Calculated properties

ordered Mg0.5Zn0.5O in Cm / r2SCAN+rVV10 (remark: doubtful: it includes the strain energy of another functional's geometry) / relative energy vs. Pm ordering 0.747 meV/atom
Mg2ZnHgTe4 in Aem2 / vdW-DF-cx (remark: doubtful: it includes the strain energy of another functional's geometry) / relative energy vs. Pm ordering 0.974 meV/atom
Ga2InAlPSb3 in P1, ordering with P1 symmetry, 83% of pairs unlike / LDA / relative energy vs. Pm ordering -4.311 meV/atom
Bi4SeSTe4 in C2/m, C2/m order with 67% unlike pairs / PET-MAD-S 1.6+D3(BJ) (machine-learned potential) / relative energy vs. Pm ordering -0.003 meV/atom
Co2MoTi3Si2Ge in Imm2 / HSE (remark: doubtful: it includes the strain energy of another functional's geometry) / relative energy vs. Pm ordering 2.114 meV/atom
Zr4Pt2NiPd in P1, P1 order with 56% unlike pairs / HSE (remark: doubtful: it includes the strain energy of another functional's geometry) / relative energy vs. Pm ordering -2.466 meV/atom
Ba2Pd2SeS3 in Ima2 / HSE / relative energy vs. Pm ordering -1.567 meV/atom
Co4Fe4SiGe3 in P-1 / r²SCAN (remark: doubtful: the cells may differ in a second way, such as a distortion that only some of them made, so their differences needn't come from the stated change) / relative energy vs. Pm ordering -5.758 meV/atom